Computed values

monoclinic BaCd2Cs2Se4 (C2/m, monoclinic), Cl_Se center (3-fold site), on 1 of 12 sublattice sites / MS1 / net spin moment of the cell 0.999 μB / largest spin moment on one atom 0.138 μB
Hg2CuTi-type CoGeMn2, Pb_Ge center, on 1 of 8 sublattice sites / DFT-r2SCAN / net spin moment of the cell 71.63 μB / largest spin moment on one atom 3.847 μB
tetragonal ordered Mg0.5Hg0.25Zn0.25Te (P-4m2, tetragonal), Ga_Zn center, on 1 of 4 sublattice sites / r2SCAN+D3(BJ)-ATM (remark: doubtful) / net spin moment of the cell 0.500 μB / largest spin moment on one atom 0.133 μB
L10 AuCu, Cr_Au center, on 1 of 16 sublattice sites / DFT-PBEsol (remark: doubtful) / net spin moment of the cell 3.966 μB
tetragonal CdNa2O4Ti (I-4, tetragonal), P_O center, on 1 of 16 sublattice sites / EV93 / net spin moment of the cell 1.002 μB / largest spin moment on one atom 0.351 μB
Nb2GaC MAX phase (P63/mmc), Fe substituting for Ga, 12.5% Fe / DFT-HSE06 (remark: doubtful) / net spin moment of the cell 2.824 μB
monoclinic BiLi2Te4Y (P2/m, monoclinic), Ti_Bi center, on 1 of 4 sublattice sites / DFT-r2SCAN / net spin moment of the cell 1 μB / largest spin moment on one atom 0.998 μB
Ca2SnO4 (Pbam), Gd substituting for Ca, 1 in 8 / DFT-PBEsol (remark: doubtful) / net spin moment of the cell 6.958 μB / largest spin moment on one atom 6.826 μB
tetragonal Cs4CuKO2Se (P4/mmm, tetragonal), Br_Se center, on 1 of 4 sublattice sites / r2SCANh (remark: doubtful) / net spin moment of the cell 1 μB
orthorhombic BGaO4Pb (Pnma, orthorhombic), neutral V_Ga center, 28 atoms per supercell / DFT-r2SCAN / net spin moment of the cell 3.001 μB / largest spin moment on one atom 0.565 μB
orthorhombic Ba3O9Ti2Zr (Amm2, orthorhombic), neutral Zr_i center, 30 atoms per supercell / DFT-PBEsol (remark: doubtful: the moment doesn't fit the electron count, so bands are partly filled on this k-mesh) / net spin moment of the cell 1.381 μB / largest spin moment on one atom 0.200 μB
monoclinic ordered Mg0.5Zn0.5O (P2/m, monoclinic), N_O center (next to 4 Mg and 2 Zn), on 1 of 16 sublattice sites / DFT (LDA) / net spin moment of the cell 0.998 μB / largest spin moment on one atom 0.543 μB
monoclinic MnO4Pd (P21/c, monoclinic), Pt_Pd center, on 1 of 6 sublattice sites / DFT-PBEsol (remark: doubtful: it relaxed to a cell whose proportions differ from the given one's by over 8%) / net spin moment of the cell 0.001 μB / largest spin moment on one atom 2.274 μB
β-indium(II) selenide, Al_Se center, on 1 of 16 sublattice sites / r2SCAN+rVV10 (remark: doubtful: the moment doesn't fit the electron count, so bands are partly filled on this k-mesh) / net spin moment of the cell 0.778 μB / largest spin moment on one atom 0.161 μB
cryolite-type trisodium hexafluoroferrate, Zn_Fe center, on 1 of 4 sublattice sites / DFT-PBEsol / net spin moment of the cell 14 μB / largest spin moment on one atom 3.842 μB
α-plumbous oxide (P4/nmm, tetragonal), Mo_Pb center, on 1 of 16 sublattice sites / DFT-r2SCAN / net spin moment of the cell 2 μB / largest spin moment on one atom 1.149 μB
MgCdSSe (Pmc21), Sb substituting for Se, 1 in 8 / DFT-r2SCAN / net spin moment of the cell 1 μB / largest spin moment on one atom 0.368 μB
In3GaTeSe3 (Pmn21), neutral Se-on-Ga antisite, 32-atom cell / rVV10 / net spin moment of the cell 1 μB / largest spin moment on one atom 0.357 μB
rhombohedral AlCd3InO6 (R3m, rhombohedral), neutral V_Cd center (site 3 of 3), 33 atoms per supercell / r2SCAN+rVV10 / net spin moment of the cell 2 μB / largest spin moment on one atom 0.446 μB
IrO2 (P42/mnm), Re substituting for Ir, 1 in 8 / LAK (remark: doubtful) / net spin moment of the cell 0.531 μB
orthorhombic copper(I) tetrathiophosphate (Cu3PS4) (Pmn21, orthorhombic), Cr_Cu center (site 1 of 2), x_Cr = 16.7% / DFT-PBEsol / net spin moment of the cell 4.992 μB / largest spin moment on one atom 3.555 μB
fergusonite lutetium orthoniobate (C2/c, monoclinic), In_Nb center, on 1 of 4 sublattice sites / DFT-r2SCAN / net spin moment of the cell 2 μB / largest spin moment on one atom 0.473 μB
monoclinic MnNaO6Si2 (C2/c, monoclinic), neutral V_O center (site 1 of 3), 40 atoms per supercell / r2SCAN+rVV10 / net spin moment of the cell 16 μB / largest spin moment on one atom 3.840 μB
orthorhombic AgCo2F8Ga (Cmmm, orthorhombic), Pb_Ag center, on 1 of 4 sublattice sites / DFT-r2SCAN (remark: not the ground state) / net spin moment of the cell 23 μB / largest spin moment on one atom 2.597 μB
triclinic F4OV2 (P-1, triclinic), neutral Vac_O center, 28 atoms per supercell / r2SCAN+D3(BJ) / net spin moment of the cell 18 μB / largest spin moment on one atom 2.285 μB
tetragonal Br4Rb2Se (I4/mmm, tetragonal), S_Br center, on 1 of 16 sublattice sites / DFT-PBEsol / net spin moment of the cell 1 μB / largest spin moment on one atom 0.260 μB
CuBS2 (I-42d), Sn substituting for B, 1 in 8 / Hartree-Fock (remark: doubtful) / net spin moment of the cell 0.500 μB / largest spin moment on one atom 0.117 μB
powellite (calcium molybdenum oxide), Lu_Ca center, x_Lu = 25% / r2SCAN+rVV10 / net spin moment of the cell 1 μB / largest spin moment on one atom 0.241 μB
ZrMoO5 (C2/c), Cl substituting for O (site 2 of 3), 1 in 20 / DFT (LDA) / net spin moment of the cell 1 μB / largest spin moment on one atom 0.335 μB
cubic Cs2F6NaTl (Fm-3m, cubic), neutral Na_i center, 40 atoms per supercell / LMBJ (remark: doubtful) / net spin moment of the cell 1 μB / largest spin moment on one atom 0.264 μB
tetragonal BaCuPS4 (I-4, tetragonal), Ni_Cu center, on 1 of 4 sublattice sites / DFT-r2SCAN / net spin moment of the cell 1 μB / largest spin moment on one atom 0.785 μB
GdTaO4 (P2/c), Ti substituting for Ta, 25% Ti / GAM / net spin moment of the cell 27 μB / largest spin moment on one atom 6.765 μB